Simulation summary

crystal, symmetry, case, functional, remark, result, lab value
Al3As7Ga5Sb, "Pm, No. 6", "Vac_{As}[0] defect (site 4 of 7), 32-atom cell", Hartree-Fock, "doubtful: the run may have ended in a false, metastable or unconverged electronic or spin state", net spin moment of the cell 0.500 μB; largest spin moment on one atom 0.090 μB, -
C15 LuRh2, "Fd-3m, No. 227", "Lu_{Rh}[0] defect, 24-atom cell", HISS, -, density of states within about 0.4 eV of the Fermi level 0.575 states/eV per atom, -
BaCa3Ge2 (barium calcium germanide), "Pmc2_1, No. 26", "(110) surface plane, 13.0 Å film", HSE06, -, electron affinity 1.95 eV, -
MgPd2As (magnesium palladium arsenide), "Pnma, No. 62", "Mg_{As}[0] defect, 32-atom cell, from the pure elements", PET-MAD-S 1.6 (machine-learned potential), -, defect formation energy 0.42 eV, -
tungstenite (S2W), "P6_3/mmc, No. 194", -, HSE06+D3(BJ), -, calculated widest gap near the Fermi level 1.302 eV; calculated gap between filled and empty levels 1.302 eV, "band gap 1.35 eV (2H, single crystal, 300 K, indirect, optical absorption)"
PtAl4Si (platinum aluminum silicide), "R-3m, No. 166", "Vac_{Pt}[0] defect, 24-atom cell", HISS, -, density of states within about 0.4 eV of the Fermi level 0.249 states/eV per atom, -
Ba2IrO4 (barium iridium oxide), "I4/mmm, No. 139", "(001) surface plane, 6.6 Å film", LDA, -, work function 2.43 eV, -
C2GeSi3, "Cm, No. 8", -, r²SCAN, -, energy of formation 0.30 eV/atom, -
CaPtGa intermetallic, "P-6m2, No. 187", "(11-20) surface plane, 4.3 Å film", r²SCAN+SOC, -, work function 3.23 eV, -
Ca3Mg2Al7, -, "(100) film, about 14 Å thick (on the ordered crystal's own axes), with Ga for the outermost Al", PBEsol, doubtful: a label or description may not fit the structure that was computed, work function 3.41 eV, -
W2Mo5 intermetallic, "I4/mmm, No. 139", -, r²SCAN, -, lattice constant a 3.156 Å; lattice constant c 22.09 Å; density 12.79 g/cm³; mean distance to the nearest neighbour 2.732 Å; shortest distance between two atoms 2.730 Å, -
NiAs-type AlAs, P63/mmc, "Mn substituting for Al, 1 in 18", PBEsol, doubtful, density of states within about 0.4 eV of the Fermi level 0.238 states/eV per atom, -